Computed values

Formula; Symmetry; observed; Functional; Result
LaMn9Si4; #140; -; DFT-r2SCAN; volume 14.5 Å³ per atom
Sr2Pd3AlGe4; P-4m2; -; DFT-r2SCAN; bulk modulus 88 GPa
Sc4RuIr; #123; -; DFT-r2SCAN; "states at Fermi level with spin-orbit coupling 0.64 per eV per atom; cohesive energy with spin-orbit coupling 5.36 eV/atom"
chursinite (Hg3AsO4); -; -; DFT-r2SCAN; energy of formation -0.82 eV per atom
C4H16Cd2O15S; C2/c; -; r²SCAN+SOC; "valence spin splitting 0.00 meV; valence spin splitting coefficient α 0.00 eV Å; conduction spin splitting 0.00 meV; conduction spin splitting coefficient α 0.00 eV Å"
Ba4Ge2O; P21/m; -; DFT-r2SCAN; "electrons per atom (filled shells, Ba 5p) 5.9; band centre from the Fermi level (filled shells, Ba 5p) -14.21 eV; electrons per atom (filled shells, Ge 4s) 1.7; band centre from the Fermi level (filled shells, Ge 4s) -7.68 eV; electrons per atom (filled shells, Ge 4p) 3.8; band centre from the Fermi level (filled shells, Ge 4p) -1.45 eV"
La2Zn2Al3; C2/m; -; DFT-r2SCAN; "permittivity at 633 nm (ε1) -0.19; permittivity at 633 nm (ε2) 28"
Ba2GaTe; #63; -; r²SCAN+rVV10; "nearest neighbours (Ga–Ga) 2.89 Å; nearest neighbours (Ba–Te) 3.43 Å"
C36H26Cd2Cl4N8; #2; -; r²SCAN+rVV10; energy of formation -0.09 eV per atom
Rb3Ti3P7S25; #173; -; r²SCAN+rVV10; band centre from the valence band top (filled shells, S 3p) -2.33 eV
TlAlP2S7; #5; -; DFT-r2SCAN; mean electron mass 0.83 electron masses
α-MnTe; -; hole mass 0.47 m_e (hexagonal, 5e+19 carriers per cm³, 77 to 240 K, p-type, from thermopower); DFT-r2SCAN; "electron density of states mass 3.8 m_e; effective density of conduction states at 300 K 1.9e+20 per cm³; distance to the next conduction band of its spin 0.77 eV; hole mass 0.28 m_e; hole density of states mass 0.67 m_e; effective density of valence states at 300 K 1.4e+19 per cm³"
Na2Co(SO4)2·4H2O; #14; -; DFT-HSE06; calculated band gap 5.10 eV
PdPt3Ga; #63; -; DFT-r2SCAN; "width of hyperbolic range 0.00 eV; mean interband ε2 from 800 to 2500 nm 60"
GdGa2; #191; -; DFT-r2SCAN; "electrons per atom (filled shells, Ga 4p) 2.3; band centre from the Fermi level (filled shells, Ga 4p) -2.72 eV"
YNiRhSi2; I-4m2; -; DFT-r2SCAN; energy of formation -0.99 eV per atom
Ag7Zn4Al; C2/m; -; DFT-r2SCAN; "interband ε2 (0.5 eV) 39; interband ε2 (0.75 eV) 23; interband ε2 (1 eV) 10; interband ε2 (1.25 eV) 6.4; interband ε2 (1.5 eV) 5.7; interband ε2 (2 eV) 9.2"
Zr5Ga2Sn2; #64; -; DFT-r2SCAN; "mean Bader basin volume (Zr) 17.0 Å³; mean Bader basin volume (Ga) 23.2 Å³; mean Bader basin volume (Sn) 32.3 Å³"
YPdAuZn; R3m; -; DFT-r2SCAN; volume 19.3 Å³ per atom
Ba5Se4Br; Immm; -; r²SCAN+rVV10; volume 35.8 Å³ per atom
sanguite (KCuCl3); #14; -; DFT-r2SCAN; "elastic constant (C11) 25.1 GPa; elastic constant (C12) 10.9 GPa; elastic constant (C13) 13.2 GPa; elastic constant (C22) 38.9 GPa; elastic constant (C23) 15.5 GPa; elastic constant (C33) 27.2 GPa"
Zr2Ag3In3; #47; -; DFT-r2SCAN; states at the Fermi level 0.58 per eV per atom
ZnNiAlO4; #15; -; r²SCAN+U; elastic constant (C46) -2.2 GPa
SrIn6Ga2; #123; -; DFT-r2SCAN; volume 25.6 Å³ per atom
Mo2O2(PO4)(P2O7); #9; -; r²SCAN+U; "gap slope with pressure -24.6 meV/GPa; calculated gap slope with log volume 0.49 eV; calculated least direct gap slope with log volume 0.58 eV; log moment slope with log volume 0.18; hydrostatic bulk modulus 19.8 GPa"
ZnGa4As4S; #160; -; r²SCAN+SOC; "valence spin splitting 0.00 meV; conduction spin splitting 0.00 meV; conduction spin splitting coefficient α 0.11 eV Å"
Y3Se4; #12; -; r²SCAN+rVV10; energy of formation -2.12 eV per atom
Rb2CuV2O4(PO4)2; P21/c; -; DFT-r2SCAN; "shear modulus 24.3 GPa; Young's modulus 60.7 GPa; Poisson ratio 0.25; density 3.63 g/cm³; hydrostatic bulk modulus 39.5 GPa; universal anisotropy index 0.70"
CaLa3O4Se3; Amm2; -; DFT-r2SCAN; density 5.48 g/cm³
YbRhCu; #74; -; DFT-r2SCAN; sizes of spin moments (with spin-orbit coupling, Yb) 0.20 μB
Mg2VO3(PO4); #8; -; DFT-r2SCAN; "quadrupole coupling size (V) 11.1 MHz; highest NQR line (V) 2.34 MHz; field gradient Vzz (P) 3.82 ×10²¹ V/m²; field gradient's asymmetry (P) 0.19"
TiNb5C6; C2/m; -; DFT-r2SCAN; "wavelength (dip in reflectance) 500 nm; reflectance (dip in reflectance) 34 %"